First-principles data

wurtzite GaN, Ca incorporated on the Ga sublattice, 1/18 substitution by DFT-HSE06 (remark: doubtful: it includes the strain energy of another functional's geometry) -> substitution energy 2.7 eV
Zr4SiC2 [Cmcm] by DFT-r2SCAN -> formation energy -0.9 eV/atom
SrWO4 [C2/c] by B1WC -> theoretical widest gap near the Fermi level 5.935 eV, theoretical gap between filled and empty levels 5.935 eV
ScTe2 [Immm] by DFT-r2SCAN (remark: without LO-TO splitting) -> highest zone-center phonon 239 cm-1